amorphous phase of In-Ga-Zn-O with 1:3:6 cation stoichiometry, O atom (bonded to 4 Zn; to 3 Zn without the defect; 2.78 Å from the defect) at an O vacancy holding one H (charge -1; as H on metal; the missing O was bonded to 1 Ga and 3 Zn; nearest metals Zn at 1.7 Å, Ga at 1.8 Å, Zn at 2.1 Å, Zn at 2.1 Å and Ga at 3.4 Å) by DFT-r2SCAN (remark: not checked against measurements; a learned potential made the glass; it may ionize in a larger cell; metals trap two of the electrons, and in HSE06 such forms are almost never as stable as charge +1; without the cell's charged background, about 0.2 eV higher per unit of positive charge; with the core hole its sign may differ) → initial-state O 1s core-level binding energy shift relative to the O average in the defect-free film -0.46 eV, initial-state O 1s core-level binding energy shift relative to the same atom in the defect-free structure 0.38 eV
amorphous GaZnO_x (Ga/Zn = 2/1), O atom (bonded to 2 Ga and 1 Zn; 3.05 Å from the defect) at interstitial H (charge -1; as H on metal; nearest metals Ga at 1.6 Å, Zn at 1.8 Å, Zn at 3.0 Å, Ga at 3.4 Å and Ga at 3.4 Å) by DFT-r2SCAN (remark: not checked against measurements; a learned potential made the glass; usually not the lowest form at this charge; without the cell's charged background, about 0.2 eV higher per unit of positive charge; with the core hole its sign may differ) → initial-state O 1s core-level binding energy shift relative to the O average in the defect-free film -0.35 eV, initial-state O 1s core-level binding energy shift relative to the same atom in the defect-free structure -0.15 eV
amorphous GaZnO_x (Ga/Zn = 1/1), O atom (bonded to 3 Ga; 3.95 Å from the defect) at interstitial H (charge +1; as a hydroxyl; nearest metals Zn at 2.4 Å, Zn at 2.4 Å, Zn at 2.6 Å, Ga at 2.7 Å and Zn at 2.7 Å) by DFT-r2SCAN (remark: not checked against measurements; a learned potential made the glass; includes a lasting rearrangement of the glass; without the cell's charged background, about 0.2 eV higher per unit of positive charge; with the core hole its sign may differ) → initial-state O 1s core-level binding energy shift relative to the O average in the defect-free film 1.11 eV, initial-state O 1s core-level binding energy shift relative to the same atom in the defect-free structure 0.03 eV
amorphous InGaO_x (In/Ga = 1/2), O atom (bonded to 1 In and 2 Ga; 2.84 Å from the defect) at an O vacancy holding two H (charge 0; as two H on metals; the missing O was bonded to 2 Ga; nearest metals Ga at 1.7 Å, Ga at 1.9 Å, Ga at 2.6 Å, In at 3.4 Å and In at 3.5 Å) by DFT-r2SCAN (remark: not checked against measurements; a learned potential made the glass; includes a lasting rearrangement of the glass; with the core hole its sign may differ) → initial-state O 1s core-level binding energy shift relative to the O average in the defect-free film 0.51 eV, initial-state O 1s core-level binding energy shift relative to the same atom in the defect-free structure 0.04 eV
amorphous InGaZnO4 (cooled at 3 K/ps), O atom (bonded to 2 In and 2 Zn; 3.99 Å from the defect) at an O vacancy holding one H (charge -1; as H on metal; the missing O was bonded to 2 Ga and 2 Zn; nearest metals Ga at 1.6 Å, Zn at 1.7 Å, Zn at 2.0 Å, Ga at 2.5 Å and Zn at 3.4 Å) by DFT-r2SCAN (remark: not checked against measurements; a learned potential made the glass; it may ionize in a larger cell; metals trap two of the electrons, and in HSE06 such forms are almost never as stable as charge +1; without the cell's charged background, about 0.2 eV higher per unit of positive charge; with the core hole its sign may differ) → initial-state O 1s core-level binding energy shift relative to the O average in the defect-free film -0.85 eV, initial-state O 1s core-level binding energy shift relative to the same atom in the defect-free structure -0.25 eV
amorphous In-Ga-Zn oxide (In:Ga:Zn = 2:1:3), O atom (bonded to 1 In and 3 Zn; 3.58 Å from the defect) at an O vacancy with one H 3.7 Å away (charge +1; as H on metal; the missing O was bonded to 3 In and 2 Zn; the metals nearest to the vacant site are Zn at 2.2 Å, In at 2.2 Å, In at 2.3 Å, In at 2.5 Å and Zn at 2.5 Å) by DFT-r2SCAN (remark: not checked against measurements; a learned potential made the glass; without the cell's charged background, about 0.2 eV higher per unit of positive charge; with the core hole its sign may differ) → initial-state O 1s core-level binding energy shift relative to the O average in the defect-free film -0.50 eV, initial-state O 1s core-level binding energy shift relative to the same atom in the defect-free structure -0.21 eV
amorphous phase of In-Ga-Zn-O with 4:1:1 cation stoichiometry, O atom (bonded to 3 In and 1 Ga; 3.45 Å from the defect) at an O vacancy (charge 0; the missing O was bonded to 3 In and 2 Zn; nearest metals In at 1.5 Å, In at 2.3 Å, In at 2.4 Å, Zn at 2.4 Å and Zn at 2.5 Å) by DFT-r2SCAN (remark: not checked against measurements; a learned potential made the glass; with the core hole its sign may differ) → initial-state O 1s core-level binding energy shift relative to the O average in the defect-free film 0.32 eV, initial-state O 1s core-level binding energy shift relative to the same atom in the defect-free structure 0.10 eV
amorphous In-Ga-Zn oxide (In:Ga:Zn = 1:4:1), O atom (bonded to 2 Ga and 1 Zn; 3.99 Å from the defect) at interstitial H (charge -1; as a hydroxyl; nearest metals Ga at 2.3 Å, Ga at 2.5 Å, Ga at 2.5 Å, Ga at 2.6 Å and Ga at 2.7 Å) by DFT-r2SCAN (remark: not checked against measurements; a learned potential made the glass; it may ionize in a larger cell; metals trap two of the electrons, and in HSE06 such forms are almost never as stable as charge +1; without the cell's charged background, about 0.2 eV higher per unit of positive charge; with the core hole its sign may differ) → initial-state O 1s core-level binding energy shift relative to the O average in the defect-free film 0.04 eV, initial-state O 1s core-level binding energy shift relative to the same atom in the defect-free structure 0.56 eV
amorphous phase of In-Ga-Zn-O with 1:1:2 cation stoichiometry, O atom (bonded to 1 In, 1 Ga and 2 Zn; to 1 In, 1 Ga and 1 Zn without the defect; 2.63 Å from the defect) at interstitial H (charge -1; as H on metal; nearest metals Zn at 1.6 Å, Zn at 1.9 Å, Ga at 2.5 Å, Zn at 2.6 Å and Ga at 3.0 Å) by DFT-r2SCAN (remark: not checked against measurements; a learned potential made the glass; usually not the lowest form at this charge; without the cell's charged background, about 0.2 eV higher per unit of positive charge; with the core hole its sign may differ) → initial-state O 1s core-level binding energy shift relative to the O average in the defect-free film 0.04 eV, initial-state O 1s core-level binding energy shift relative to the same atom in the defect-free structure -0.04 eV
Ga2O3 (amorphous), O atom (bonded to 3 Ga; 2.98 Å from the defect) at interstitial H (charge -1; as H on metal; nearest metals Ga at 1.6 Å, Ga at 2.5 Å, Ga at 3.0 Å, Ga at 3.2 Å and Ga at 3.3 Å) by DFT-r2SCAN (remark: not checked against measurements; a learned potential made the glass; usually not the lowest form at this charge; includes a lasting rearrangement of the glass; without the cell's charged background, about 0.2 eV higher per unit of positive charge; with the core hole its sign may differ) → initial-state O 1s core-level binding energy shift relative to the O average in the defect-free film -0.01 eV, initial-state O 1s core-level binding energy shift relative to the same atom in the defect-free structure 0.00 eV
amorphous InZnO_x (In/Zn = 1/1), O atom (bonded to 2 In and 1 Zn; 2.57 Å from the defect) at interstitial H (charge -1; as H on metal; nearest metals Zn at 1.6 Å, In at 1.9 Å, Zn at 2.2 Å, In at 3.2 Å and In at 3.2 Å) by DFT-r2SCAN (remark: not checked against measurements; a learned potential made the glass; usually not the lowest form at this charge; without the cell's charged background, about 0.2 eV higher per unit of positive charge; with the core hole its sign may differ) → initial-state O 1s core-level binding energy shift relative to the O average in the defect-free film -0.30 eV, initial-state O 1s core-level binding energy shift relative to the same atom in the defect-free structure -0.11 eV
amorphous phase of In-Ga-Zn-O with 2:3:1 cation stoichiometry, O atom (bonded to 2 In, 1 Ga and 1 Zn; 3.28 Å from the defect) at an O vacancy holding two H (charge +2; as one H on metal and a hydroxyl; the missing O was bonded to 1 In, 2 Ga and 1 Zn; nearest metals Ga at 1.8 Å, Ga at 2.3 Å, In at 2.4 Å, Zn at 2.8 Å and Ga at 3.4 Å) by DFT-r2SCAN (remark: not checked against measurements; a learned potential made the glass; without the cell's charged background, about 0.2 eV higher per unit of positive charge; with the core hole its sign may differ) → initial-state O 1s core-level binding energy shift relative to the O average in the defect-free film -0.30 eV, initial-state O 1s core-level binding energy shift relative to the same atom in the defect-free structure 0.25 eV
amorphous InZnO_x (In/Zn = 5/1), O atom (bonded to 2 In and 1 Zn; to 2 In and 2 Zn without the defect; 3.56 Å from the defect) at interstitial H (charge +1; as a hydroxyl; nearest metals In at 2.6 Å, In at 2.6 Å, In at 2.6 Å, In at 2.8 Å and In at 3.4 Å) by DFT-r2SCAN (remark: not checked against measurements; a learned potential made the glass; without the cell's charged background, about 0.2 eV higher per unit of positive charge; with the core hole its sign may differ) → initial-state O 1s core-level binding energy shift relative to the O average in the defect-free film -0.27 eV, initial-state O 1s core-level binding energy shift relative to the same atom in the defect-free structure 0.07 eV
amorphous Ga-Zn oxide (Ga:Zn = 1:2), O atom (bonded to 2 Ga and 1 Zn; to 2 Ga and 2 Zn without the defect; 3.90 Å from the defect) at an O vacancy holding one H (charge -1; as H on metal; the missing O was bonded to 1 Ga and 3 Zn; nearest metals Zn at 1.3 Å, Ga at 1.7 Å, Zn at 2.0 Å, Zn at 2.1 Å and Zn at 3.2 Å) by DFT-r2SCAN (remark: not checked against measurements; a learned potential made the glass; it may ionize in a larger cell; metals trap two of the electrons, and in HSE06 such forms are almost never as stable as charge +1; without the cell's charged background, about 0.2 eV higher per unit of positive charge; with the core hole its sign may differ) → initial-state O 1s core-level binding energy shift relative to the O average in the defect-free film 0.30 eV, initial-state O 1s core-level binding energy shift relative to the same atom in the defect-free structure -0.34 eV
amorphous InGaO_x (In/Ga = 1/5), O atom (bonded to 1 In and 2 Ga; 2.76 Å from the defect) at an O vacancy (charge 0; the missing O was bonded to 1 In and 2 Ga; nearest metals Ga at 1.4 Å, In at 1.7 Å, Ga at 2.6 Å, Ga at 3.5 Å and Ga at 3.5 Å) by DFT-r2SCAN (remark: not checked against measurements; a learned potential made the glass; includes a lasting rearrangement of the glass; with the core hole its sign may differ) → initial-state O 1s core-level binding energy shift relative to the O average in the defect-free film -0.10 eV, initial-state O 1s core-level binding energy shift relative to the same atom in the defect-free structure 0.10 eV
amorphous InZnO_x (In/Zn = 1/2), O atom (bonded to 4 In; 2.66 Å from the defect) at an O vacancy with one H 2.5 Å away (charge -1; as H on metal; the missing O was bonded to 1 In and 3 Zn; the metals nearest to the vacant site are In at 1.6 Å, Zn at 1.8 Å, Zn at 1.8 Å, Zn at 2.1 Å and In at 3.4 Å) by DFT-r2SCAN (remark: not checked against measurements; a learned potential made the glass; it may ionize in a larger cell; metals trap two of the electrons, and in HSE06 such forms are almost never as stable as charge +1; without the cell's charged background, about 0.2 eV higher per unit of positive charge; with the core hole its sign may differ) → initial-state O 1s core-level binding energy shift relative to the O average in the defect-free film -0.07 eV, initial-state O 1s core-level binding energy shift relative to the same atom in the defect-free structure -0.29 eV
amorphous GaZnO_x (Ga/Zn = 1/5), O atom (bonded to 1 Ga and 3 Zn; 2.70 Å from the defect) at an O vacancy holding one H (charge +1; as H on metal; the missing O was bonded to 1 Ga and 2 Zn; nearest metals Ga at 1.7 Å, Zn at 1.9 Å, Zn at 2.1 Å, Ga at 3.2 Å and Zn at 3.2 Å) by DFT-r2SCAN (remark: not checked against measurements; a learned potential made the glass; without the cell's charged background, about 0.2 eV higher per unit of positive charge; with the core hole its sign may differ) → initial-state O 1s core-level binding energy shift relative to the O average in the defect-free film 0.43 eV, initial-state O 1s core-level binding energy shift relative to the same atom in the defect-free structure 0.43 eV
amorphous phase of In-Ga-Zn-O with 1:3:2 cation stoichiometry, O atom (bonded to 3 Ga; 3.88 Å from the defect) at interstitial H (charge -1; as H on metal; nearest metals Zn at 1.8 Å, In at 2.0 Å, Zn at 2.6 Å, Ga at 2.8 Å and Ga at 2.9 Å) by DFT-r2SCAN (remark: not checked against measurements; a learned potential made the glass; usually not the lowest form at this charge; without the cell's charged background, about 0.2 eV higher per unit of positive charge; with the core hole its sign may differ) → initial-state O 1s core-level binding energy shift relative to the O average in the defect-free film 0.16 eV, initial-state O 1s core-level binding energy shift relative to the same atom in the defect-free structure 0.00 eV
amorphous InGaO_x (In/Ga = 3/1), O atom (bonded to 3 In; 3.12 Å from the defect) at an O vacancy (charge 0; the missing O was bonded to 3 In and 1 Ga; nearest metals In at 1.7 Å, In at 2.0 Å, Ga at 2.4 Å, In at 2.7 Å and In at 3.6 Å) by DFT-r2SCAN (remark: not checked against measurements; a learned potential made the glass; with the core hole its sign may differ) → initial-state O 1s core-level binding energy shift relative to the O average in the defect-free film -0.37 eV, initial-state O 1s core-level binding energy shift relative to the same atom in the defect-free structure -0.13 eV
amorphous In-Ga-Zn oxide (In:Ga:Zn = 3:1:2), O atom (bonded to 2 In and 2 Zn; 3.05 Å from the defect) at an O vacancy holding one H (charge +1; as H on metal; the missing O was bonded to 1 In and 2 Zn; nearest metals Zn at 1.9 Å, Zn at 2.0 Å, In at 2.1 Å, In at 3.3 Å and Ga at 3.4 Å) by DFT-r2SCAN (remark: not checked against measurements; a learned potential made the glass; without the cell's charged background, about 0.2 eV higher per unit of positive charge; with the core hole its sign may differ) → initial-state O 1s core-level binding energy shift relative to the O average in the defect-free film 0.10 eV, initial-state O 1s core-level binding energy shift relative to the same atom in the defect-free structure 0.13 eV
amorphous InZnO_x (In/Zn = 2/1), O atom (bonded to 3 In and 1 Zn; 3.20 Å from the defect) at an O vacancy (charge 0; the missing O was bonded to 3 In; nearest metals In at 1.7 Å, In at 2.3 Å, In at 2.5 Å, In at 3.0 Å and In at 3.2 Å) by DFT-r2SCAN (remark: not checked against measurements; a learned potential made the glass; the structure isn't a minimum in HSE06; with the core hole its sign may differ) → initial-state O 1s core-level binding energy shift relative to the O average in the defect-free film 0.03 eV, initial-state O 1s core-level binding energy shift relative to the same atom in the defect-free structure 0.02 eV
amorphous InZnO_x (In/Zn = 1/5), O atom (neighbours Zn at 1.91 Å (which has 2 O), Zn at 2.00 Å (4 O), Zn at 2.09 Å (4 O), In at 2.24 Å (6 O); 2.84 Å from the defect) at an O vacancy (charge 0; the missing O was bonded to 1 In and 3 Zn; nearest metals Zn at 1.3 Å, Zn at 1.5 Å, Zn at 2.1 Å, In at 2.6 Å and In at 3.4 Å) by DFT-r2SCAN (remark: not checked against measurements; a learned potential made the glass; includes a lasting rearrangement of the glass; with the core hole its sign may differ) → initial-state O 1s core-level binding energy shift relative to the O average in the defect-free film 0.33 eV, initial-state O 1s core-level binding energy shift relative to the same atom in the defect-free structure 0.39 eV
amorphous GaZnO_x (Ga/Zn = 5/1), O atom (bonded to 3 Ga; to 4 Ga without the defect; 3.52 Å from the defect) at interstitial H (charge +1; as a hydroxyl; nearest metals Ga at 2.3 Å, Ga at 2.4 Å, Ga at 2.6 Å, Zn at 2.6 Å and Ga at 3.1 Å) by DFT-r2SCAN (remark: not checked against measurements; a learned potential made the glass; without the cell's charged background, about 0.2 eV higher per unit of positive charge; with the core hole its sign may differ) → initial-state O 1s core-level binding energy shift relative to the O average in the defect-free film 0.12 eV, initial-state O 1s core-level binding energy shift relative to the same atom in the defect-free structure 0.29 eV
amorphous phase of In-Ga-Zn-O with 5:1:6 cation stoichiometry, O atom (bonded to 2 In and 2 Zn; 3.35 Å from the defect) at interstitial H (charge +1; as a hydroxyl; nearest metals Zn at 2.4 Å, Zn at 2.4 Å, In at 2.6 Å, Ga at 2.7 Å and In at 2.9 Å) by DFT-r2SCAN (remark: not checked against measurements; a learned potential made the glass; without the cell's charged background, about 0.2 eV higher per unit of positive charge; with the core hole its sign may differ) → initial-state O 1s core-level binding energy shift relative to the O average in the defect-free film -0.08 eV, initial-state O 1s core-level binding energy shift relative to the same atom in the defect-free structure 0.04 eV